| formula | symmetry | system | functional | remark | result | expt. |
|---|---|---|---|---|---|---|
| Mo3NbSe8 | Pmm2, #25 | ε_[001] = +1.5%, uniaxial | r2SCAN+D3(BJ) | - | lattice constant a 3.333 Å; lattice constant b 12.82 Å; lattice constant c 5.881 Å; density 6.689 g/cm³; mean distance to the nearest neighbour 2.539 Å; shortest distance from Nb to its first shell of neighbours 2.562 Å | - |
| LiO4Ti3 | Cmmm, #65 | at 20 gigapascals | DFT-PBE | - | density of states within about 0.2 eV of the Fermi level 0.393 states/eV per atom | - |
| Cd2KO3Rb | R-3m, #166 | at 2 gigapascals | DFT-PBE | - | change in volume -15.31 % | - |
| FeNi | P4mm, #99 | (001) biaxial strain, ε = -1.5% | PET-OMat-S (machine-learned potential) | - | energy relative to the unstrained cell 3.843 meV/atom; mean in-plane stress, positive in tension -3.866 GPa | - |
| CoNi3 | R-3m, #166 | ε_[0001] = -1%, uniaxial | DFT (LDA) | - | net moment 0.83 μB per atom | unstrained Co0.25Ni0.75 (alloy, fcc, Fm-3m): saturation moment per atom = 0.876 μB (298 K) |
| As2Au2EuK | P-3m1, #164 | - | DFT-PBE | doubtful | density of states within about 0.2 eV of the Fermi level 0.494 states/eV per atom; spin polarisation near the Fermi level 52.33 % | - |
| GeSi3 | P-4m2, #115 | (100) biaxial strain, ε = +3.6% | DFT-HSE06 | - | calculated smallest direct gap 0.891 eV | - |
| C2HfP3Zr4 | R-3m, #166 | - | SevenNet-0 (machine-learned potential) | - | shear modulus (Hill average) 81.44 GPa; Young's modulus (Hill average) 206.9 GPa; elastic constant C11 256.8 GPa; elastic constant C12 89.38 GPa; elastic constant C13 112.6 GPa; elastic constant C33 211.7 GPa | - |
| N8TeWZn6 | Pm, #6 | ε_[001] = -1.2%, uniaxial | DFT-PBEsol | - | lattice constant a 5.355 Å; lattice constant b 6.558 Å; lattice constant c 5.582 Å; density 6.910 g/cm³; mean distance to the nearest neighbour 1.954 Å; shortest distance from N to its first shell of neighbours 1.870 Å | - |
| CrMo3N4 | P2/m, #10 | - | SevenNet-0 (machine-learned potential) | - | volume 9.8 Å³ per atom | - |
| Nb3S7SeW | P3m1, #156 | at 1.5 gigapascals | PBE+D3(BJ) | - | lattice constant a 3.260 Å; lattice constant c 23.70 Å; density 5.833 g/cm³; mean distance to the nearest neighbour 2.453 Å; shortest distance from S to its first shell of neighbours 2.425 Å; longest distance from S to its first shell of neighbours 2.455 Å | - |
| O6Pb2SnTi | I4/m, #87 | (110) biaxial strain, ε = +1% | DFT (LDA) | - | volume 12.6 Å³ per atom | - |